Computed values

amorphous InGaZnO4 of low density (5.24 g/cm³), O atom (bonded to 2 In and 1 Zn; 3.68 Å from the defect) at an O vacancy holding one H (charge -1; as H on metal; the missing O was bonded to 2 Ga and 1 Zn; nearest metals Ga at 1.4 Å, Ga at 1.4 Å, Zn at 1.9 Å, Ga at 3.8 Å and In at 3.8 Å)
functional: HSE06 on r2SCAN geometries
remark: such values missed their lab check; a learned potential made the glass; metals trap two of the electrons, and in HSE06 such forms are almost never as stable as charge +1
¹⁷O QCC (C_Q): 4.81 MHz

combined attack of HF and H3O⁺ on an InF2(H2O)-OIn(OH)2(H2O) cluster representing In2O3 with In–O bond rupture in aqueous medium, route starting with metal binding of the new group, in 1 M pre-associated etchant with 3 extra explicit solvent waters
functional: ωB97M-V/C-PCM//B3LYP-D4
remark: this method missed its lab check; in ωB97M-V/SMD it lies below a neighboring minimum, so is no barrier from that side; includes the metal's uptake of water; the metal may hold too few waters; forms with a further bridge, which can be much lower, were left out
Gibbs free energy of TS2 (In–O bond cleavage) relative to the separated reactants at 25 °C: -124.3 kJ/mol

the reaction acac* + HI* → Hacac* + I* on Ir(111), Hacac: acetylacetone (enol), acac: acetylacetonate
functional: RPBE//rev-vdW-DF2
remark: not checked against measurements
reaction energy with each species adsorbed separately: -1.48 eV

gaseous Al(allyl)Cl2
functional: PBE0-D3(BJ)
r_min(Al–C), centre to ligand: 1.943 Å
maximum Al-C distance between the central atom and its ligands: 2.737 Å
coordination bond length Al-Cl, central atom to ligand: 2.093 Å
intrinsic atomic orbital charge on the central Al: 1.06 e
Bader charge of the central Al atom: 2.37 e

BuSH adsorbed on Mo(110), with half a layer of O in threefold hollows (2×1), coverage 0.89 per nm², intact
functional: rev-vdW-DF2
remark: at best metastable, as a reacted form is lower in r2SCAN+rVV10
d_min(S_ads-Mo_surf): 2.60 Å

vapor-phase C3F6 splitting into neutral C2F3 and CF3 fragments, parent molecule: hexafluoropropene
functional: CCSD(T)//ωB97X-D3(BJ)
remark: not checked against measurements
D_0: 4.72 eV

the reaction SiH3SiH* → SiH3* + SiH* on Ru/Si-terminated CsCl-type RuSi(110)
functional: optB88-vdW//rev-vdW-DF2
remark: not checked against measurements; a bond is so stretched that an adsorbate may be little more than its pieces
reaction energy with each species adsorbed separately: 0.11 eV

anatase TiO2 with 1 Zn for Ti and 1 W for Ti in 8 formula units, lowest arrangement found, stress-free, space group P-42m
functional: r2SCAN+rVV10
remark: not checked against measurements
average Ti bond length: 1.945 Å
ECoN(Ti): 5.9
average Zn bond length: 2.048 Å
ECoN(Zn): 5.9
average W bond length: 1.906 Å
ECoN(W): 5.8

CH3CCH2 adsorbed on Ni/Si-terminated NiSi(111)
functional: rev-vdW-DF2
remark: this method missed its lab check
reaction energy of formation from gaseous CH4 and gaseous H2: 1.35 eV

W in Im-3m, diffusion of interstitial helium, path: the lowest for long-range travel
functional: DFT-r2SCAN
migration energy ΔE_m: 0.08 eV

RuAl in Pm-3m, fluorine interstitial, lowest-energy site, F coordinated by 2 Al and 2 Ru
functional: DFT-r2SCAN
minimum F-Al distance: 1.91 Å
minimum F-Ru distance: 2.13 Å
shortest distance from F to any Ru site of the undistorted host lattice: 1.59 Å

amorphous SiO2 with 4.1 OH per nm², band of the antisymmetric Si-O stretch of O bonded to two Si (one mode per cell) at the reacting site after the step O-H* + SiPh(OMe)3 → O-SiPh(OMe)2* + MeOH, 1.5 nm² cell
functional: DFT-PBEsol
remark: not checked against measurements; one small patch, and a learned potential made the glass; the product may have lower forms; rough, from few k-points
infrared intensity per cell, sum of the two in-plane polarizations: 400 km/mol